First-principles data

DFT (LDA) predicts that WReS₃Se (P3m1) has a formation energy of -0.61 eV per atom. MACE-MPA-0+D3(BJ) (machine-learned potential) gives SiGeO₄ (Pmn2₁) a formation energy of -2.37 eV per atom.